According to r2SCAN meta-GGA, an O atom (bonded to 2 In and 2 Zn; 3.62 Å from the defect) at an O vacancy holding one H (charge +1; as H on metal; the missing O was bonded to 2 Ga and 1 Zn; nearest metals Ga at 1.8 Å, Ga at 2.0 Å, Zn at 2.7 Å, Zn at 2.9 Å and Zn at 3.2 Å) in InGaZnO₄ quenched into the amorphous state at 3 K ps⁻¹ (remark: such values missed their lab check; a learned potential made the glass) has an oxygen-17 quadrupolar coupling C_Q of -1.43 MHz and an asymmetry parameter of the nuclear quadrupole interaction of 0.65.